At the r²SCAN, for the best-conducting or the mean polarisation level, AgPd2Al5O8(OH)2 in P2/m (remark: above a zero of ε1 at 0.84 eV that is too damped to count) shows a lowest plasmon energy for the most conductive or the average polarisation of 2.17 eV.